DFT (PBEsol) predicts that a (110)-oriented ZrAuZn2 surface (F-43m, No. 216) (9.1 Å thick layer) has a calculated band gap of 0.0 eV.
DFT (r2SCAN) predicts that K on the La site (K_La) in LaCo2BP (I4mm, No. 107) (1 out of 5) has a substitution energy of 2.4 eV.
hybrid DFT (HSE06) predicts that a (10-10)-oriented Sr2CaO3 surface (P-3m1, No. 164) (12.3 Å thick layer) has a mean distance to the nearest neighbour of 2.337 Å, a distance between the film's outermost nuclei of 11.00 Å and a shortest distance between two atoms of 2.162 Å.
DFT (r2SCAN) predicts that neutral Li at an interstitial site (Li_i) in CaScCuSe3 (P21/m, No. 11) (24 atoms/cell) has a largest shift of a host atom of 0.270 Å.